LuPb2AsO6 (P4/mmm), pressurized to 10 GPa / r2SCAN / unit-cell edge length a 4.075 Å / c-axis lattice parameter 7.671 Å / ρ_calc 9.910 g/cc / average nearest-neighbor distance 2.078 Å / minimum distance from O to its nearest neighbors 1.690 Å / d_max from O to its first coordination shell 2.038 Å